Simulation summary

OFR2 gives NiCuTe [F-43m] an average DOS within approximately ±0.2 eV of the Fermi level of 0.519 states/eV per atom and an average Fermi velocity of 5.942 10⁵ m/s.
PET-MAD-S 1.6 (machine-learned potential) gives substitutional Sn on the Si site (site 5 of 8) in GeSi₄C₂ [Cm, monoclinic] (site fraction 1/24) a substitutional energy of 1.95 eV.
DFT-PBEsol predicts that a (100)-oriented film of Cu₂SrAs₂ (≈11-Å-thick layer with the outermost Cu substituted by Ni, indices in the ordered crystal's lattice basis) has a work function of 4.00 eV.
PET-OMat-S (machine-learned potential) gives a neutral P-on-Ga antisite defect (site 7 of 8) in ordered GaP₀.₁₂₅As₀.₇₅Sb₀.₁₂₅ [Pm, monoclinic] (pure-element reservoirs, 32-atom supercell) a ΔE_f of 2.10 eV.
PET-OMat-S (machine-learned potential) gives ordered Sn₀.₂Ge₀.₈S₀.₂Te₀.₁Se₀.₇ [Pm, monoclinic] (remark: doubtful) an energy relative to the composition-weighted average of SnGe₄SSe₄ and SnGe₄STe₄ in their R3m forms of 3.262 meV/atom.
hybrid DFT (HSE06) gives the (010) surface of Ru3CuAl6 [Amm2] (6.5 Å film) a calculated band gap of 0.00 eV.
DFT (LDA) gives substitutional In on the Si site (site 5 of 5) in Ni₃PtSi₅ [P3m1, trigonal] (site fraction 1/20) (remark: doubtful: it includes the strain energy of another functional's geometry) a substitutional energy of 1.50 eV.
MVS predicts that a neutral Se-site vacancy in a sheet of Nb₂CSSe (cell size N_atoms = 35) has an average DOS within approximately ±0.4 eV of the Fermi level of 0.288 states/eV per atom.